DFT results

The point defect Ga<sub>Al</sub> (site 4 of 4) in WMoCuAl<sub>9</sub> in P312 (1 out of 27) was studied in optB88-vdW, where its mean density of states in a window of roughly ±0.4 eV centred on E<sub>F</sub> equals 0.471 states/eV per atom. The point defect Ti<sub>Zr</sub> in ZrTaCo<sub>4</sub> in F-43m (1 out of 4) was studied in GAM, where its mean density of states in a window of roughly ±0.4 eV centred on E<sub>F</sub> equals 1.533 states/eV per atom, its spin polarization near the Fermi level equals -28.81 %, its total spin magnetic moment of the cell equals 16.92 μB and its maximum atom-resolved spin moment equals 1.466 μB. The point defect Hf<sub>Zr</sub> (6-fold site) in Sc<sub>2</sub>Zr<sub>3</sub>C<sub>4</sub> in C2/m (1 out of 9) was studied in DFT-PBEsol, where its mean density of states in a window of roughly ±0.4 eV centred on E<sub>F</sub> equals 0.394 states/eV per atom. Within HISS, the point defect Ga<sub>Al</sub> (next to 12 Ti) in Ti<sub>8</sub>Al<sub>3</sub> in C2/m (1 out of 9) is found to have a mean density of states in a window of roughly ±0.4 eV centred on E<sub>F</sub> of 0.564 states/eV per atom. The point defect Co<sub>Rh</sub> in Ba<sub>3</sub>CaRh<sub>2</sub>O<sub>9</sub> in P-3m1 (1 out of 4) was studied in DFT-PBEsol (remark: doubtful), where its mean density of states in a window of roughly ±0.4 eV centred on E<sub>F</sub> equals 0.494 states/eV per atom, its total spin magnetic moment of the cell equals 7.879 μB and its maximum atom-resolved spin moment equals 1.050 μB. The point defect Cd<sub>Zn</sub> (site 2 of 3) in Sr<sub>2</sub>AuZn<sub>4</sub>Sn<sub>3</sub> in C222 (1 out of 12) was studied in rev-vdW-DF2, where its mean density of states in a window of roughly ±0.4 eV centred on E<sub>F</sub> equals 0.329 states/eV per atom. Within DFT (LDA), FeCoB<sub>2</sub> in Pmc2<sub>1</sub> is found to have a mean density of states in a window of roughly ±0.4 eV centred on E<sub>F</sub> of 0.725 states/eV per atom, a spin polarization near the Fermi level of -45.67 % and a maximum atom-resolved spin moment of 0.981 μB. The point defect Se<sub>Y</sub><sup>0</sup> (next to 3 S and 3 Se) in Y<sub>6</sub>Se<sub>2</sub>S<sub>3</sub> in P-1 (cell size N<sub>atoms</sub> = 33) was studied in DFT-PBEsol (remark: doubtful: it relaxed to a cell whose proportions differ from the given one's by over 8%), where its mean density of states in a window of roughly ±0.4 eV centred on E<sub>F</sub> equals 0.580 states/eV per atom. Ag<sub>2</sub>AlTe<sub>3</sub> in Cc was studied in DFT-PBEsol, where its mean density of states in a window of roughly ±0.4 eV centred on E<sub>F</sub> equals 0.458 states/eV per atom. Within optB88-vdW, the point defect Ag<sub>Ir</sub> in face-centered cubic iridium (6.25% Ag substitution) is found to have a mean density of states in a window of roughly ±0.4 eV centred on E<sub>F</sub> of 1.039 states/eV per atom. The point defect Hf<sub>V</sub><sup>0</sup> (site 1 of 4) in HfV<sub>8</sub>W<sub>3</sub> in P3m1 (cell size N<sub>atoms</sub> = 36) was studied in DFT-HSE06, where its mean density of states in a window of roughly ±0.4 eV centred on E<sub>F</sub> equals 0.435 states/eV per atom. Within DFT-HSE06, Al<sub>4</sub>Zr<sub>2</sub>C<sub>5</sub> in R-3m is found to have a mean density of states in a window of roughly ±0.4 eV centred on E<sub>F</sub> of 0.107 states/eV per atom. Within MGGAC, VWMo2Si8 in Cmm2 is found to have a mean density of states in a window of roughly ±0.4 eV centred on E<sub>F</sub> of 0.246 states/eV per atom. CuRh5Al9 in R3 was studied in DFT-r2SCAN, where its mean density of states in a window of roughly ±0.4 eV centred on E<sub>F</sub> equals 0.412 states/eV per atom and its energy relative to the composition-weighted average of Cu<sub>2</sub>Al<sub>3</sub> and Rh<sub>2</sub>Al<sub>3</sub> in their P-3m1 forms equals -42.42 meV/atom. Ba6NO3F2 in C2/m was studied in HSE12, where its mean density of states in a window of roughly ±0.4 eV centred on E<sub>F</sub> equals 0.172 states/eV per atom. In4N2PAs in P1 was studied in DFT-HSE06, where its mean density of states in a window of roughly ±0.4 eV centred on E<sub>F</sub> equals 0.092 states/eV per atom. The point defect O<sub>i</sub><sup>0</sup> in triiron aluminide in Fm-3m (cell size N<sub>atoms</sub> = 32) was studied in r2SCAN+rVV10, where its mean density of states in a window of roughly ±0.4 eV centred on E<sub>F</sub> equals 0.680 states/eV per atom, its spin polarization near the Fermi level equals -51.92 %, its total spin magnetic moment of the cell equals 58.84 μB and its maximum atom-resolved spin moment equals 2.672 μB. Within DFT-PBEsol, the point defect Ag<sub>Pt</sub> (next to 1 Al, 7 Pt and 4 Zn) in Pt<sub>5</sub>Zn<sub>2</sub>Al in Pbam (1 out of 20) is found to have a mean density of states in a window of roughly ±0.4 eV centred on E<sub>F</sub> of 0.338 states/eV per atom. The point defect Tl<sub>In</sub> in SrPt<sub>4</sub>In in F-43m (1 out of 4) was studied in LAK, where its mean density of states in a window of roughly ±0.4 eV centred on E<sub>F</sub> equals 0.353 states/eV per atom. The point defect V<sub>Sb</sub><sup>0</sup> in Cu<sub>3</sub>SbSe<sub>4</sub> in Pmn2<sub>1</sub> (cell size N<sub>atoms</sub> = 32) was studied in DFT-PBEsol, where its mean density of states in a window of roughly ±0.4 eV centred on E<sub>F</sub> equals 0.594 states/eV per atom. Within DFT-r2SCAN, Mg<sub>5</sub>PtZn<sub>4</sub> in P4/mmm is found to have a mean density of states in a window of roughly ±0.4 eV centred on E<sub>F</sub> of 0.277 states/eV per atom. Within DFT-PBEsol, Au<sub>7</sub>Ag<sub>3</sub> in P-1 is found to have a mean density of states in a window of roughly ±0.4 eV centred on E<sub>F</sub> of 0.259 states/eV per atom. Hf4Ti15MnNb4N24 in I4mm was studied in DFT-r2SCAN (remark: doubtful), where its mean density of states in a window of roughly ±0.4 eV centred on E<sub>F</sub> equals 0.402 states/eV per atom. Within rVV10, I substituting for Se (site 6 of 6) in TiSnTaSe6 in P3m1 (1 in 24) is found to have a mean density of states in a window of roughly ±0.4 eV centred on E<sub>F</sub> of 0.406 states/eV per atom.